Computed values

Task: estimate the LDA result for Na2Sc2SeTe3 (C2).
Answer: ΔHf -1.04 eV per atom

Task: estimate the optB88-vdW result for yttrium aluminum gallium nitride (YAl2GaN4) (Pmm2, No. 25) (remark: doubtful: it includes the strain energy of another functional's geometry).
Answer: ΔHf -1.32 eV per atom

Task: estimate the r2SCAN result for beryllium gallium aluminum selenide (BeGaAlSe4) (I-4, No. 82).
Answer: ΔHf -0.89 eV per atom

Q: What does WC give for ZrSi2O6 (P-31m) (remark: doubtful: it includes the strain energy of another functional's geometry)?
A: The ΔHf is -3.00 eV per atom.

Q: What does HSE06 give for indium aluminum arsenide (In4AlAs5) (R3m, No. 160)?
A: The ΔHf is -0.40 eV per atom.

Task: estimate the r2SCAN result for In2Ga2N3As (P3m1).
Answer: ΔHf -0.18 eV per atom

Task: estimate the PET-OMat-S (machine-learned potential) result for Ga5P4Sb (R3m, No. 160).
Answer: ΔHf -0.31 eV per atom

Task: estimate the PBEsol result for Sc4SnO8 (C2/m).
Answer: ΔHf -3.09 eV per atom